DFT results

| crystal | symmetry | theory | total magnetic moment per atom [μB per atom] |
|---|---|---|---|
| Ba4Ir | Fdd2, No. 43 | DFT-r2SCAN | 0.14 |
| NaNi4(PO4)3 | Pnnm, No. 58 | r2SCAN+U | 0.20 |
| RbSnVCl6 | P312 | r2SCAN+U+rVV10 | 0.22 |
| MnAlIrO6 | P-31c, No. 163 | r2SCAN+U | 0.11 |